First-principles data

r2SCAN+U gives AgNi(SO4)2 (space group P-1) an elastic stiffness C24 of 1.5 GPa, an elastic stiffness C25 of 13.2 GPa, an elastic stiffness C26 of 3.8 GPa, an elastic stiffness C34 of 8.8 GPa, an elastic stiffness C35 of 23.3 GPa and an elastic stiffness C36 of 0.3 GPa.
r2SCAN+rVV10 gives Mg2ZnTe3 (magnesium zinc telluride) (space group Cc) an elastic stiffness C46 of -5.9 GPa.
r2SCAN+rVV10 gives C12H8Eu2N4O14 (space group C2/c) an elastic stiffness C11 of 37.9 GPa, an elastic stiffness C12 of 17.8 GPa, an elastic stiffness C13 of 12.8 GPa, an elastic stiffness C22 of 86.4 GPa, an elastic stiffness C23 of 11.6 GPa and an elastic stiffness C33 of 77.7 GPa.
r²SCAN gives SrAg2RuF8 (strontium silver ruthenium fluoride) (space group P2/m) an elastic stiffness C44 of 15.3 GPa, an elastic stiffness C55 of 14.4 GPa, an elastic stiffness C66 of 20.3 GPa, an elastic stiffness C15 of -9.5 GPa, an elastic stiffness C25 of -4.8 GPa and an elastic stiffness C35 of -11.5 GPa.